crystal, space group, functional, result
Th3Ni2B2C3, I4/mmm, r²SCAN, ρλ along the worst axis 38.6 ×10⁻¹⁶ Ω m²
LaRhGeSi2, I4mm, r²SCAN, ρλ along the worst axis 19.9 ×10⁻¹⁶ Ω m²
Y3In2Al2, C2/m, r²SCAN, ρλ along the worst axis 26.2 ×10⁻¹⁶ Ω m²
La3ZnIn, Cmcm, r²SCAN, ρλ along the worst axis 44.7 ×10⁻¹⁶ Ω m²; transport spin polarisation 11 %